DFT results

Al4 Ba1 O8 Pb1 (Imm2, No. 44); r²SCAN shifted to the HSE06 gap; n(0) 1.79; clamped-ion dielectric permittivity ε(∞) 3.22; n at 589 nm 1.82; double refraction at long wavelengths 0.010; Δn at 589 nm 0.012; Abbe number (ν_d) 38
Co1 P1 Se1 (Pbca, No. 61); HSE06; computed E_g 1.47 eV